DFT results

Te4O9 (R-3) by r2SCAN+SOC → valence-band spin splitting 0.00 meV, spin-splitting coefficient αVB 0.00 eV Å, conduction-electron spin splitting 0.00 meV, spin-splitting coefficient α for conduction electrons 0.00 eV Å
cubic CrH₆Sc₂ (Fm3̄m, #225) by r2SCAN+SOC → valence-band spin splitting 0.00 meV, spin-splitting coefficient αVB 0.00 eV Å, conduction-electron spin splitting 0.00 meV, spin-splitting coefficient α for conduction electrons 0.00 eV Å
tetragonal Cs₂F₆RbSc (I4/m, #87) by r2SCAN+SOC → valence-band spin splitting 0.00 meV, spin-splitting coefficient αVB 0.00 eV Å, conduction-electron spin splitting 0.00 meV, spin-splitting coefficient α for conduction electrons 0.00 eV Å
monoclinic C₇H₄O₃S (P2₁/c, #14) by r2SCAN+SOC → valence-band spin splitting 0.00 meV, spin-splitting coefficient αVB 0.00 eV Å, conduction-electron spin splitting 0.00 meV, spin-splitting coefficient α for conduction electrons 0.00 eV Å